Computed values

the gas-phase dissociative ionization e⁻ + MoCl2I → MoClI + Cl⁺ + 2 e⁻ was studied in r²SCAN-D4//ωB97X-D3(BJ) (remark: not checked against measurements), where its thermodynamic threshold (T = 0 K) equals 17.03 eV.

Within ωB97M-V//ωB97X-D3(BJ), the OH⁺ + SiH + 2e⁻ fragmentation channel of gas-phase SiH(OH) under electron impact (remark: not checked against measurements) is found to have a thermodynamic threshold (T = 0 K) of 18.15 eV.

Within PBE0-D3(BJ)//ωB97X-D3(BJ), the gas-phase EI fragmentation pathway MoBr(CO) + e⁻ → Mo(CO) + Br⁺ + 2e⁻ (remark: not checked against measurements) is found to have a thermodynamic threshold (T = 0 K) of 15.92 eV.

Within B2GP-PLYP-D3(BJ)//ωB97X-D3(BJ), the gas-phase ion-pair formation e⁻ + ZrCpBr → ZrBr⁺ + Cp⁻ + e⁻ (remark: not checked against measurements) is found to have a thermodynamic threshold (T = 0 K) of 9.80 eV.

Within B2GP-PLYP-D3(BJ)//ωB97X-D3(BJ), the gas-phase ion-pair formation e⁻ + RuMe3 → RuMe2⁺ + CH3⁻ + e⁻ (remark: not checked against measurements) is found to have a thermodynamic threshold (T = 0 K) of 9.82 eV.

the gas-phase dissociative electron attachment e⁻ + Nb(NtBu)Cl → Nb(NtBu) + Cl⁻ was studied in r²SCAN-D4//ωB97X-D3(BJ) (remark: not checked against measurements), where its thermodynamic threshold (T = 0 K) equals 1.16 eV.

Within B2GP-PLYP-D3(BJ)//ωB97X-D3(BJ), the gas-phase dissociative ionization e⁻ + TiEtCl2 → TiEtCl + Cl⁺ + 2 e⁻ (remark: not checked against measurements) is found to have a thermodynamic threshold (T = 0 K) of 17.74 eV.

the gas-phase dissociative ionization e⁻ + Ge(SiH3)3 → Ge(SiH3)2⁺ + SiH3 + 2 e⁻ was studied in CCSD(T)//ωB97X-D3(BJ) (remark: not checked against measurements), where its thermodynamic threshold (T = 0 K) equals 10.22 eV.

the gas-phase ion-pair formation e⁻ + Zr(OiPr)3 → Zr(OiPr)2⁺ + OiPr⁻ + e⁻ was studied in B2GP-PLYP-D3(BJ)//ωB97X-D3(BJ) (remark: not checked against measurements), where its thermodynamic threshold (T = 0 K) equals 9.05 eV.

the gas-phase dissociative electron attachment e⁻ + InMe2(NH3) → InMe(NH3) + CH3⁻ was studied in PBE0-D3(BJ)//ωB97X-D3(BJ) (remark: not checked against measurements), where its thermodynamic threshold (T = 0 K) equals 1.34 eV.

Within r²SCAN-D4//ωB97X-D3(BJ), the gas-phase dissociative ionization e⁻ + Hnacnac → nacnac + H⁺ + 2 e⁻ (parent molecule: N,N'-dimethyl-2,4-pentanediimine (enamine), nacnac: the neutral radical of the N,N'-dimethyl-2,4-pentanediiminato ligand) is found to have a thermodynamic threshold (T = 0 K) of 17.34 eV.

dissociative electron ionisation of an isolated TaI3 molecule into TaI2⁺, atomic iodine and 2 outgoing electrons was studied in B2GP-PLYP-D3(BJ)//ωB97X-D3(BJ) (remark: not checked against measurements; includes a large, rough spin-orbit shift; a ground state's spin is unsure), where its thermodynamic threshold (T = 0 K) equals 10.70 eV.

the gas-phase EI fragmentation pathway RhO3 + e⁻ → RhO2 + O⁺ + 2e⁻ was studied in PBE0-D3(BJ)//ωB97X-D3(BJ) (remark: not checked against measurements; the double hybrid and the other functionals disagree), where its thermodynamic threshold (T = 0 K) equals 16.94 eV.

Within PBE0-D3(BJ)//ωB97X-D3(BJ), the gas-phase ion-pair formation e⁻ + WCl5(PMe3) → WCl5⁻ + PMe3⁺ + e⁻ (remark: not checked against measurements) is found to have a thermodynamic threshold (T = 0 K) of 5.92 eV.

the gas-phase dissociative ionization e⁻ + Si(nPr)Cl2 → SiCl2⁺ + nPr + 2 e⁻ was studied in PBE0-D3(BJ)//ωB97X-D3(BJ) (remark: not checked against measurements), where its thermodynamic threshold (T = 0 K) equals 11.49 eV.

the gas-phase dissociative ionization e⁻ + SiMe3(vinyl) → SiMe3⁺ + C2H3 + 2 e⁻ was studied in CCSD(T)//ωB97X-D3(BJ) (remark: not checked against measurements), where its thermodynamic threshold (T = 0 K) equals 10.56 eV.